Crystal	Symmetry	Method	Magnetic moment [μ_B/atom]
Mo3B2	Cmmm	DFT-PBEsol	0.00